{"formula": "YScAg4", "sg": "C2/m", "case": "under biaxial strain of +1% in the (010) plane", "xc": "SevenNet-0 (machine-learned potential)", "lowest optical phonon at the zone centre (negative if imaginary) [cm⁻¹]": 68.14}